First-principles data

Q: What does r2SCAN give for F at an interstitial site neighboring F at an interstitial site in monoclinic HfO2 (P2_1/c, monoclinic) (charge -2, atom: Hf with 7 O at 2.05 to 2.30 Å and 1 F at 2.14 Å, 2.1 Å from the defect)?
A: The Bader charge of Hf (ground state) is 2.66 e and the change in the Bader charge of Hf (from the perfect crystal) is 0.01 e.